Compound & Symmetry & Theory & Remark & Result \\
\hline
Ag1 K1 O1 & P4/nmm & mBJ & doubtful & hole mass (harmonic mean over directions) 3.191 m_e \\
HfGeO4 & Cmmm & MS-B86bl & - & hole mass (harmonic mean over directions) 1.714 m_e \\
Hf3ZrO8 & P1 & PBEsol & - & hole mass (harmonic mean over directions) 1.929 m_e; shear modulus (Hill average) 111.3 GPa; Young's modulus (Hill average) 285.4 GPa; highest zone-centre vibration of the computed cell 722.5 cm⁻¹; energy of mixing from HfO2 and ZrO2 in the Pca21 structure 0.159 meV/atom; Poisson's ratio (Hill average) 0.282 \\
RbBiSe2 & R-3m & WC & doubtful & hole mass (harmonic mean over directions) 0.733 m_e \\
AcRhH6 & R-3m & PBEsol & doubtful & hole mass (harmonic mean over directions) 0.445 m_e \\
Ba3 O9 Sc4 & R$\bar{3}$m & LDA & - & hole mass (harmonic mean over directions) 1.138 m_e \\
Ga1 Lu1 O3 & Imma & BLYP+D3 & doubtful & hole mass (harmonic mean over directions) 1.387 m_e \\
Ba1 Br1 Se1 & Immm & PBEsol & doubtful & hole mass (harmonic mean over directions) 1.910 m_e \\
F1 H4 K5 & R$\bar{3}$m & AM05 & - & hole mass (harmonic mean over directions) 2.198 m_e; shear modulus (Hill average) 11.95 GPa; Young's modulus (Hill average) 28.89 GPa; elastic constant C11 32.22 GPa; elastic constant C12 8.34 GPa \\
As1 Au1 Ba1 Ca1 & F$\bar{4}$3m & PBEsol & - & hole mass (harmonic mean over directions) 0.238 m_e; shear modulus (Hill average) 18.79 GPa; Young's modulus (Hill average) 49.84 GPa; elastic constant C11 94.52 GPa; elastic constant C12 24.47 GPa \\
bismuth orthoniobate & Cmc2$_{1}$ & MGGAC & - & hole mass (harmonic mean over directions) 1.750 m_e \\
Ra2 Rb2 S3 & C2/m & PBEsol & doubtful & hole mass (harmonic mean over directions) 1.045 m_e \\
Al1 N3 Sc2 & Pmmn & r2SCAN & - & hole mass (harmonic mean over directions) 0.410 m_e; shear modulus (Hill average) 160.6 GPa; Young's modulus (Hill average) 389.8 GPa; Poisson's ratio (Hill average) 0.214; longitudinal speed of sound in a polycrystal 10.23 km/s \\
As3 Ga4 In3 P4 & R3m & r2SCAN & - & hole mass (harmonic mean over directions) 0.197 m_e \\
Al3 As2 P1 & Pmm2 & r2SCAN & - & hole mass (harmonic mean over directions) 0.408 m_e \\
La1 Lu1 Mg1 O6 Si1 & R3 & r2SCAN & doubtful & hole mass (harmonic mean over directions) 1.778 m_e \\